Computed values

Within HSE06 hybrid DFT, Ga3NPSb (P3m1) (pressure: 8 GPa) (remark: doubtful) is found to have a density of electronic states g(E) within roughly 0.2 eV on either side of the Fermi level of 0.079 states/eV per atom.

Within DFT-LDA, YAlTe3 (P21/m) (remark: doubtful) is found to have a hole effective mass mh* harmonically averaged over directions of 0.460 m_0.